First-principles data

When an O atom (bonded to 1 In and 2 Ga; 3.96 Å from the defect) at an O vacancy holding one H (charge +1; as H on metal; the missing O was bonded to 1 In, 1 Ga and 1 Zn; nearest metals Zn at 1.8 Å, In at 2.0 Å, Ga at 2.8 Å, Zn at 3.0 Å and Zn at 3.3 Å) in underdense amorphous InGaZnO$_{4}$ of density 5.24 g/cm³ is calculated with HSE06 on r²SCAN geometries (remark: such values missed their lab check; a learned potential made the glass; the structure isn't a minimum in HSE06), the ¹⁷O NMR quadrupolar coupling parameter C_Q is 6.15 MHz.